DFT results

strontium selenogallate [#66], +2.4% biaxial (010) strain at constant perpendicular cell length by PBEsol+D3 -> calculated lowest direct bandgap 1.992 eV